formula, symmetry, method, mean atomic volume [A^3/atom]
AgGa3As2Te2, No. 115, PET-OMAD-S (machine-learned potential), 26.2
ZnHg3Te4, R3m, Stillinger-Weber (force field), 32.2